Simulation summary

At the PBEsol on HSE06 geometries level, Y on Hf's site next to Y on Hf's site in HfO2 in Pca21 (charge -1, spin 1/2, about C1 symmetry, nucleus: O with 2 Hf at 2.12 to 2.15 Å, 1 O at 2.37 Å and 1 Y at 2.38 Å, with the most spin) (remark: this charge is never the stable one; the electron may be partly the host's own) shows an isotropic hyperfine interaction with the oxygen-17 nucleus of -24.3 MHz, a uniaxial hyperfine constant b of the oxygen-17 nucleus (A∥ = a + 2b) of -71.2 MHz, a ¹⁷O NQCC of -7.12 MHz and a net spin within the atom's Voronoi cell of 0.469 electrons.

At the LAK on r²SCAN geometries level, an O atom (bonded to 2 In and 1 Ga; 2.74 Å from the defect) at interstitial H (charge +1; as a hydroxyl; nearest metals Ga at 2.5 Å, In at 2.7 Å, In at 2.9 Å, Zn at 3.1 Å and Ga at 3.1 Å) in a-In–Ga–Zn–O with cation ratio In:Ga:Zn = 2:3:1 (remark: such values missed their lab check; a learned potential made the glass) shows a ¹⁷O QCC (C_Q) of -3.22 MHz.

At the r2SCAN level, the copper-silicon pair (Cu_Ga–Si_As) in GaAs (q = -1) (remark: such values missed their lab check; one k-point can split like atoms by about 0.3 eV) shows an As 3d binding energy shift from the defect-free crystal in the initial-state approximation, for one atom 2.9 Å from the defect centre (lower value of 2 site types at this distance) of -0.54 eV, an initial-state ΔEB(As 3d) w.r.t. perfect crystal (avg. of 2 atoms at r = 2.9 Å from defect center, higher-valued of 2 site types at this r) of -0.44 eV and an initial-state As 3d core-level shift ΔEB with respect to the perfect crystal for the atom at 4.2 Å from the defect centre of -0.30 eV.

At the r2SCAN level, Cu-doped CdTe (F-43m, 4.5×10²⁰ cm⁻³, 3.12% of Cd sites substituted) (ordered neutral dopants, r2SCAN+rVV10 lattice parameters of the pristine host, spin-orbit coupling neglected) (remark: not checked against measurements) shows an εv − εF for the undoped host with a jellium background at matched hole concentration of 0.126 eV.

According to r²SCAN+rVV10, monoclinic (P21/c) HfO2 with Ga on 9.38% of the cation sites and V on 9.38% of the cation sites (stress-free, one quasi-random Hf26Ga3V3O64 cell) has an effective CN of Ga of 5.0, a mean bond distance of Ga to its bonded neighbours of 1.950 Å, an effective CN of Hf of 6.4, a mean bond distance of Hf to its bonded neighbours of 2.110 Å, an effective CN of V of 4.4 and a mean bond distance of V to its bonded neighbours of 1.808 Å.

At the LDA level, Al-doped tetragonal ZrO2 (P42/nmc) with 12.5% cation-site substitution, 3.12% of O sites vacant for charge compensation, and clustered dopants on neighbouring sites (supercell of Zr28Al4O62, σij = 0 for all components) (remark: the same calculation in r2SCAN+rVV10 missed its lab check; the tetragonal cell is distorted, and is tetragonal only on average) shows a tr(ε^S)/3 (static, relative) of 31.5, a minimum principal value of the static relative permittivity tensor at fixed strain of 21.4, an intermediate principal component of the static permittivity tensor (clamped) of 30.6 and a highest principal static relative permittivity at constant strain of 42.4.

According to r2SCAN, a regular N atom near the interface of Si4O5N2 on Si(001) (0.6 Å into the Si from interface 1, total charge +1, reaction: H in a bond of the channel → H on the interface's N) (remark: one path at one site in one model; not checked against measurements) has an activation energy of the forward reaction of 1.37 eV.

At the LAK on r²SCAN geometries level, an In atom (bonded to 5 O; 3.31 Å from the defect) at interstitial H (charge -1; as H on metal; nearest metals In at 1.9 Å, In at 2.0 Å, In at 2.9 Å, In at 3.3 Å and In at 3.4 Å) in In2O3 (amorphous) (remark: such values missed their lab check, which had only other elements; a learned potential made the glass; the structure isn't a minimum in HSE06; usually not the lowest form at this charge) shows a ¹¹⁵In NMR quadrupolar coupling parameter C_Q of -164 MHz.

At the LAK on r²SCAN geometries level, an O atom (bonded to 2 Ga and 1 Zn; 3.66 Å from the defect) at interstitial H (charge +1; as a hydroxyl; nearest metals Zn at 2.3 Å, Ga at 2.4 Å, Zn at 2.5 Å, Ga at 2.7 Å and Ga at 3.2 Å) in amorphous Ga-Zn oxide (Ga:Zn = 2:1) (remark: such values missed their lab check; a learned potential made the glass; includes a lasting rearrangement of the glass) shows a ¹⁷O QCC (C_Q) of 4.40 MHz.

According to r2SCAN, O on C's site near the interface of nitrided SiO2 on the polar faces of 4H-SiC (3.3 Å into the 4H-SiC from interface 1 (4H-SiC Si face (0001), SiO2 nitrided)) (remark: one site in one model; the same calculation in HSE06 missed its lab check) has a trap energy ET − EV for the +2/+1 transition, with EV of 4H-SiC of 1.48 eV and a trap energy ET − EV for the +1/0 transition, with EV of 4H-SiC of 1.98 eV.

At the r²SCAN with HSE06 band edges level, a carbon-for-oxygen substitution (C_O) in cubic Sc2O3 (remark: an unsure finite-size correction; the host's gap may be too narrow) shows a trap level Et − Ev (4+/6+) of 1.40 eV and a trap depth Ec − Et (4+/6+) of 4.29 eV.

At the HISS level, a palladium-for-titanium substitution (Pd_Ti) in rutile TiO2 (spin state with total moment 1 μB for defect charge -1 and 2 μB for defect charge -2) (remark: depends on the cell's size; such values missed their lab check) shows an Eem for electron capture at q = -1 (vertical, if radiative) of 0.37 eV and a vertical photoionization energy for electron emission from charge state -2 of 3.05 eV.